- Sc3NiGa3Si2 (space group No. 189): DFT (r2SCAN) density 5.23 g/cm³, energy above competing phases 33 meV/atom, cohesive energy 4.55 eV/atom, states at Fermi level 0.39 per eV per atom